Simulation summary

compound; symmetry; system; theory; remark; result
monoclinic Fe2Hf3Si4; C2/m; -; PBEsol+DMFT; -; "largest long-lived d-shell local moment in the paramagnetic state 0.239 μB; largest unscreened (instantaneous) d-shell local moment 1.673 μB; quasiparticle mass renormalization 1.226"
YRh4Ge2; P42/mnm; (001) surface, 3.8 Å film; PBEsol+DMFT; -; "largest long-lived d-shell local moment in the paramagnetic state 0.095 μB; largest unscreened (instantaneous) d-shell local moment 1.233 μB; quasiparticle mass renormalization 1.186"
cubic WFe4Al; F-43m; neutral antisite Al on the Fe sublattice, 24-atom host supercell; PBEsol+DMFT; -; "largest long-lived d-shell local moment in the paramagnetic state 0.895 μB; largest unscreened (instantaneous) d-shell local moment 1.979 μB"
cubic Mn2CoAl; F-43m; Cu on the Co site, x_Cu = 12.5%; PBEsol+DMFT; -; "largest long-lived d-shell local moment in the paramagnetic state 3.280 μB; largest unscreened (instantaneous) d-shell local moment 3.503 μB"
tetragonal MgRhCo2C; P4/mmm; neutral Rh vacancy, 30-atom host supercell; PBEsol+DMFT; -; "largest long-lived d-shell local moment in the paramagnetic state 0.536 μB; largest unscreened (instantaneous) d-shell local moment 1.485 μB"
hexagonal Mn2Ge; P63/mmc; As on the Ge site, x_As = 16.7%; PBEsol+DMFT; -; "largest long-lived d-shell local moment in the paramagnetic state 2.619 μB; largest unscreened (instantaneous) d-shell local moment 3.002 μB"
rhombohedral CoCu6; R-3m; Ag on the Cu site (site 1 of 3), x_Ag = 16.7%; PBEsol+DMFT; -; "largest long-lived d-shell local moment in the paramagnetic state 1.054 μB; largest unscreened (instantaneous) d-shell local moment 1.672 μB"
tetragonal Ga2S2Te; I41md; Cu on the Ga site, 1-in-16 replacement; PBEsol+DMFT; -; "largest long-lived d-shell local moment in the paramagnetic state 0.013 μB; largest unscreened (instantaneous) d-shell local moment 0.218 μB"
rhombohedral NiTe (11-20) surface; R3m; film thickness 5.2 Å; PBEsol+DMFT; -; "largest long-lived d-shell local moment in the paramagnetic state 0.151 μB; largest unscreened (instantaneous) d-shell local moment 1.006 μB; quasiparticle mass renormalization 1.435"
monoclinic Ca2VO3; C2/m; -; PBEsol+DMFT; -; "largest long-lived d-shell local moment in the paramagnetic state 2.917 μB; largest unscreened (instantaneous) d-shell local moment 2.992 μB"
AgCr4AlS8; F-43m; neutral Cr vacancy, 28-atom cell; PBEsol+DMFT; not the ground state; "largest long-lived d-shell local moment in the paramagnetic state 3.118 μB; largest unscreened (instantaneous) d-shell local moment 3.331 μB"
hexagonal Ti4CrAlN2; P-6m2; neutral antisite Cr on the Al sublattice, 32-atom host supercell; PBEsol+DMFT; -; "largest long-lived d-shell local moment in the paramagnetic state 3.376 μB; largest unscreened (instantaneous) d-shell local moment 3.695 μB"
orthorhombic FeCo6Ni5; Immm; -; PBEsol+DMFT; -; "largest long-lived d-shell local moment in the paramagnetic state 1.942 μB; largest unscreened (instantaneous) d-shell local moment 2.441 μB"
FeNi4Al; C2/m; (100) surface, 11.4 Å film; PBEsol+DMFT; -; "largest long-lived d-shell local moment in the paramagnetic state 2.221 μB; largest unscreened (instantaneous) d-shell local moment 2.560 μB"
orthorhombic Ti3Rh (001) surface; Cmcm; film thickness 8.8 Å; PBEsol+DMFT; -; "largest long-lived d-shell local moment in the paramagnetic state 0.315 μB; largest unscreened (instantaneous) d-shell local moment 1.722 μB; quasiparticle mass renormalization 1.242"
trigonal CoNi; P-3m1; -; PBEsol+DMFT; -; "largest long-lived d-shell local moment in the paramagnetic state 0.794 μB; largest unscreened (instantaneous) d-shell local moment 1.624 μB"